First-principles data

HfNbPtS6 [P3m1, no. 156]
functional: r2SCAN+rVV10
remark: without LO-TO splitting
top zone-centre optical mode: 377 cm^-1

cubic MgO2
functional: DFT (LDA)
remark: without LO-TO splitting
top zone-centre optical mode: 931 cm^-1

CuAl [Pm-3m, no. 221], (001) plane strained biaxially by +2.4%
functional: DFT (LDA)
remark: without LO-TO splitting
top zone-centre optical mode: 261 cm^-1

CdPb3Sn2S6 [Pm, no. 6], under 6 GPa
functional: DFT-PBEsol
remark: without LO-TO splitting
top zone-centre optical mode: 267 cm^-1